B2 Ba2 N6 Pb1 Sr3 (space group No. 107) was studied in HSE06 (remark: doubtful: it includes the strain energy of another functional's geometry), where its energy of mixing ΔE_mix (reference states: Sr2BaBN3 and Pb2BaBN3, both in space group P4/mmm) equals -38.50 meV/atom.